{"formula": "TiCoNiCu", "sg": "P4mm", "case": "(110) surface, 8.4 Å film", "xc": "DFT (LDA)", "remark": "doubtful: it includes the strain energy of another functional's geometry", "specific surface energy [J/m²]": 2.23}
{"formula": "Mn2FePtNi4Pd4", "sg": "No. 1", "xc": "DFT-r2SCAN", "E_f [eV atom⁻¹]": -0.24}
{"formula": "InSb4Te7", "sg": "No. 164", "case": "neutral V_Te defect (site 4 of 4), 36-atom supercell, referenced to the pure elements", "xc": "rev-vdW-DF2", "defect formation energy [eV]": 1.25}
{"formula": "NaLa2NbO6", "sg": "R3", "case": "neutral La vacancy (site 2 of 2), 30-atom cell", "xc": "DFT-PBEsol", "total spin magnetic moment of the cell [μ_B]": 3, "largest atomic spin magnetic moment [μ_B]": 0.511}
{"formula": "Na2LaYSe4", "sg": "P2/m", "case": "As substituting for Se (next to 1 La, 3 Na and 2 Y), 1 in 16", "xc": "DFT-r2SCAN", "length of lattice vector a [Å]": 7.347, "unit cell dimension b [Å]": 4.258, "c-axis length [Å]": 7.372, "mean dopant-site bond length (CN = 6) [Å]": 3.029, "volume change per atom [%]": 0.220}
{"formula": "ordered Cd0.6Hg0.4S0.4Te0.6(11-20) surface", "sg": "No. 160", "case": "thickness t = 8.8 Å", "xc": "DFT-r2SCAN", "electron affinity [eV]": 4.17}
{"formula": "Mo3Ag", "sg": "Cmmm", "xc": "DFT-PBEsol", "remark": "without LO-TO splitting", "highest optical phonon frequency at Γ [1/cm]": 254}
{"formula": "Hf2TiN(010) surface", "sg": "No. 71", "case": "thickness t = 10.2 Å", "xc": "DFT-HSE06", "work function Φ [eV]": 3.36}
{"formula": "TiAu2Al", "sg": "No. 225", "case": "Cu_Au defect, 1 in every 16 substituted", "xc": "r2SCAN+rVV10+SOC", "substitution energy E_sub [eV]": 0.34}
{"formula": "chromium tetraboride", "sg": "No. 71", "xc": "DFT-HSE06", "calculated E_gap [eV]": 0.00}
{"formula": "gadolinium tritelluride", "case": "Br_Te defect (6-fold site) in a sheet, 1 in every 24 substituted", "xc": "DFT-PBEsol", "remark": "doubtful", "work function Φ [eV]": 4.84}
{"formula": "Ti4Ag7Au", "sg": "No. 107", "xc": "PET-OMat-S (machine-learned potential)", "remark": "doubtful: the cell and its end members may not have kept one structure", "E_mix (ref. TiAg2 and TiAu2, both P4/nmm) [meV per atom]": 13.13}